Task: estimate the r²SCAN result for zinc diffusing through bulk ruthenium (remark: this method missed its lab check).
Answer: migration barrier of the pair of substitutional Zn and a vacancy on Ru sites 2.16 eV